Simulation summary

VCu3S3Te in R3m, #160 was studied in MS-B86bl, where its mean electron effective mass equals 1.76 m_e.
Zn2HgMg2Se5 in I-4m2, #119 was studied in PBEsol, where its mean electron effective mass equals 0.10 m_e.
Within PBEsol, ZrTaO4F in P2221 (remark: doubtful: two programs disagree under PBEsol) is found to have a mean electron effective mass of 1.47 m_e.
HfMg6O8 in Fm-3m, #225 was studied in r²SCAN+D3(BJ), where its mean electron effective mass equals 0.38 m_e.
TiSiO4 in Cmmm was studied in r²SCAN+rVV10, where its mean electron effective mass equals 0.91 m_e.
Be4Te3S in Pm, #6 was studied in mBJ, where its mean electron effective mass equals 0.47 m_e.
InCrBi2O6 in R3, #146 was studied in r²SCAN+rVV10, where its mean electron effective mass equals 0.60 m_e.
Within TASK, Sn2AgYS4 in P2/m, #10 (remark: doubtful) is found to have a mean electron effective mass of 0.46 m_e.
strontium metavanadate in C2/m, #12 was studied in vdW-DF3-opt2 (remark: doubtful: it relaxed to a cell whose proportions differ from the given one's by over 8%), where its mean electron effective mass equals 2.25 m_e.
BiYNa2Te4 in P2/m, #10 was studied in WC (remark: doubtful), where its mean electron effective mass equals 0.18 m_e.
Bi2CdSr2 in Cmc21, #36 was studied in r2SCAN, where its mean electron effective mass equals 0.05 m_e.
NbTaO2I6 in Cm, #8 was studied in PBEsol (remark: doubtful), where its mean electron effective mass equals 6.40 m_e.
BaCd2O3 in P-3m1 was studied in HLE16, where its mean electron effective mass equals 0.34 m_e.
BiCa2Ba2Te2Br in I4/mmm, #139 was studied in SCAN+rVV10 (remark: doubtful), where its mean electron effective mass equals 0.35 m_e.
Within optB86b-vdW, Mg5OSe4 in I-4m2 is found to have a mean electron effective mass of 0.20 m_e.
Ca5Se4Te in Immm, #71 was studied in r2SCAN (remark: doubtful), where its mean electron effective mass equals 0.40 m_e.
AlInZn3Se6 in R3, #146 was studied in r²SCAN+D4, where its mean electron effective mass equals 0.17 m_e.
VMg4O5 in I4/m, #87 was studied in r2SCAN (remark: not the ground state), where its mean electron effective mass equals 0.37 m_e.
BSiPN4 in R3, #146 was studied in TM, where its mean electron effective mass equals 1.59 m_e.
Within LDA, Zn2Cd2CaS5 in R3m, #160 is found to have a mean electron effective mass of 0.15 m_e.
InSc2La2N5 in R3m, #160 was studied in r²SCAN+D3(BJ), where its mean electron effective mass equals 0.47 m_e.
NbScCa2O6 in Fm-3m, #225 was studied in r2SCAN, where its mean electron effective mass equals 0.61 m_e.
Zn3SeTeS in Cc was studied in r2SCAN, where its mean electron effective mass equals 0.14 m_e.
NaLi3Te2 in P-4m2 was studied in r2SCAN (remark: doubtful), where its mean electron effective mass equals 0.39 m_e.
Within r²SCAN+D3(BJ)-ATM, SrBa2O3 in Immm, #71 is found to have a mean electron effective mass of 0.51 m_e.
Within LDA, Sc2SSe2 in R-3m, #166 is found to have a mean electron effective mass of 0.43 m_e.
InAl3Cd2O8 in R-3m, #166 was studied in r2SCAN, where its mean electron effective mass equals 0.29 m_e.
Within PBEsol, Mg3HgSTe3 in P3m1, #156 is found to have a mean electron effective mass of 0.09 m_e.
Within r²SCAN+D3(BJ), SnZn8Ge3O16 in Cm, #8 is found to have a mean electron effective mass of 0.26 m_e.
Zn8Te7S in P3m1, #156 was studied in PBEsol, where its mean electron effective mass equals 0.11 m_e.
Within PBEsol, Tl2PbSe2O8 in R-3m, #166 is found to have a mean electron effective mass of 0.60 m_e.
Within r2SCAN, Cu2InAlO4 in C2/m is found to have a mean electron effective mass of 0.53 m_e.